{"compound": "α-aluminium oxide", "space_group": "#167", "system": "C-on-O substitution (CO), q = -1, S = 1/2, approximately C2 symmetry", "method": "PBEsol on HSE06 geometries", "summed spin population Σρ(Al) [electrons]": 0.11, "summed spin population Σρ(C) [electrons]": 0.70, "summed spin population Σρ(O) [electrons]": 0.19}